Formula & Space group & System & Functional & Remark & Result \\
\hline
BiSbSeTe$_2$ & - & atomically thin sheet & PBEsol & doubtful & electron affinity 4.26 eV \\
CdZnCl$_2$Br$_2$ & Cm & under biaxial strain of +2% in the (100) plane & r²SCAN+D3(BJ) & - & distance from Zn to its farthest first-shell neighbor 2.652 Å; perpendicular strain ε$_⊥$ along the (100) normal -1.496 % \\
Hg$_4$TeSe$_2$S & P$\bar{4}$2m & - & PET-OMat-S+D3(BJ) (machine-learned potential) & without LO-TO splitting & ω$_{max}$(Γ) 224 cm⁻¹ \\
BiSbSe2Te & R3m & - & PET-OMat-S+D3(BJ) (machine-learned potential) & - & c$_{44}$ 24.50 GPa \\